InBAlN3 (P2_1) (-2.4% uniaxial strain parallel to [010]) was studied in PBEsol, where its strain-induced change in total energy equals 5.589 meV/atom and its uniaxial stress (tension positive) equals -7.269 GPa.